crystal; case; theory; remark; energy referenced to the AcBbA BcCaB stacking sequence [meV per unit cell]; interlayer distance between facing atomic planes [Å]
a bilayer of α-In2Se3 (fourfold side down) on α-In2Se3 (fourfold side up) in AcBbA AbBcA stacking; at -2% biaxial strain, sites lettered from the bottom, anions in capitals; rev-vdW-DF2; "not checked against measurements; a layer's own planes slip at some shifts, so it may keep its form only by symmetry; sensitive to the choice of valence shells"; 84.26; 3.786